Y2Ru2Zn (space group Immm), +3.6% shear strain between [010] and [100]; DFT (LDA); theoretical bandgap 0.00 eV